Calculated properties

When willemite-II silicon nitride (I-43d) (+1% biaxial strain in the (111) plane, other dimensions held) is calculated with GFN1-xTB (tight binding) (remark: doubtful), the hole effective mass (harmonic mean over directions) is 2.265 m0. When gallium vanadate (Cmmm) is calculated with PBE+U, the hole effective mass (harmonic mean over directions) is 1.810 m0. We ran GLLB-SC on Cs2AgBiCl6 double perovskite (Fm-3m) (-2.4% biaxial strain in the (111) plane) and found that its hole effective mass (harmonic mean over directions) is 0.461 m0. When LaLiO₈Te₂ (I-4) is calculated with DFT-PBEsol (remark: doubtful), the hole effective mass (harmonic mean over directions) is 3.554 m0. We ran PBE+D3(BJ) on β-quartz silica (+1.5% uniaxial strain along [1-100], other dimensions held) (remark: doubtful) and found that its hole effective mass (harmonic mean over directions) is 3.008 m0. When B₂NP (P-6m2) (at 3 GPa) is calculated with DFT (LDA), the hole effective mass (harmonic mean over directions) is 0.070 m0. When rutile TiO2 (P42/mnm) (-1% biaxial strain in the (001) plane) is calculated with GFN1-xTB (tight binding), the hole effective mass (harmonic mean over directions) is 0.819 m0, the strain energy per atom is 1.458 meV/atom and the mean in-plane stress (negative in compression) is -2.558 GPa. Experiment gives unstrained TiO2 (anatase, I41/amd) a hole mass of 0.8 m_e (298 K). When B₃GaN₃Sb (R3m) is calculated with DFT-PBEsol (remark: doubtful), the hole effective mass (harmonic mean over directions) is 1.762 m0. When Na2Hf3Cl8 (R3m) (+4.5% biaxial strain in the (11-20) plane, other dimensions held) is calculated with DFT-r2SCAN (remark: doubtful), the hole effective mass (harmonic mean over directions) is 2.323 m0 and the strain energy per atom is 19.91 meV/atom. We ran DFT-PBE on trigonal Te (P3121) (-0.75% biaxial strain in the (10-10) plane) (remark: doubtful: the gap is so narrow that the bands may be inverted) and found that its hole effective mass (harmonic mean over directions) is 0.152 m0. Measurements on unstrained Te (P3121) find a hole mass of 0.19 m_e (density-of-states). When TaNb3N4 (C2) (+1.5% shear strain between [100] and [001]) is calculated with DFT-PBE (remark: doubtful: the k-points may have missed a band edge, or a crossing of bands), the hole effective mass (harmonic mean over directions) is 0.809 m0. We ran DFT (LDA) on Cl₆GeK₂Sn (Pm) (+1.5% biaxial strain in the (100) plane) (remark: doubtful) and found that its hole effective mass (harmonic mean over directions) is 0.950 m0. We ran GFN1-xTB (tight binding) on ordered W₀.₇₅Mo₀.₂₅S₂ (Imm2) (-3% biaxial strain in the (010) plane, other dimensions held) and found that its hole effective mass (harmonic mean over directions) is 1.101 m0. We ran GFN1-xTB (tight binding) on 4H-SiC (P63mc) (-1% biaxial strain in the (11-20) plane) and found that its hole effective mass (harmonic mean over directions) is 1.038 m0, its strain energy per atom is 3.255 meV/atom and its mean in-plane stress (negative in compression) is -4.660 GPa. Measurements on unstrained SiC (4H, P63mc) find a hole mass of 1 m_e (300 K). When La2PbSnO6 (I4/m) is calculated with DFT-PBE, the hole effective mass (harmonic mean over directions) is 0.821 m0. When CdS₂Sn (R3m) is calculated with rev-vdW-DF2, the hole effective mass (harmonic mean over directions) is 0.849 m0. We ran DFT-PBE on HfO₆SnSr₂ (P4/m) (-0.8% uniaxial strain along [100]) and found that its hole effective mass (harmonic mean over directions) is 1.186 m0, its strain energy per atom is 0.601 meV/atom and its tension-positive uniaxial stress is -1.601 GPa. We ran r²SCAN+D3(BJ) on Br₂CdH₂K₂ (P4/mmm) and found that its hole effective mass (harmonic mean over directions) is 0.500 m0. We ran revPBE on SbSc₅Se₄Te₅ (Cm) and found that its hole effective mass (harmonic mean over directions) is 0.394 m0. We ran LAK on Ba2ScTaO6 (Pmm2) (-3% biaxial strain in the (010) plane) (remark: doubtful) and found that its hole effective mass (harmonic mean over directions) is 1.644 m0. We ran DFT-PBEsol on ordered SiS₀.₅Se₁.₅ (C2) and found that its hole effective mass (harmonic mean over directions) is 0.913 m0. We ran DFT-PBE on O₆Sr₂TiZr (P4/mmm) (remark: doubtful) and found that its hole effective mass (harmonic mean over directions) is 1.331 m0. When ordered Ge₀.₅Si₀.₅O₂ (F-43m) is calculated with DFT-PBE (remark: doubtful), the hole effective mass (harmonic mean over directions) is 1.752 m0. When a two-dimensional structure of HfSSe is calculated with DFT-PBE, the hole effective mass (harmonic mean over directions) is 0.210 m0.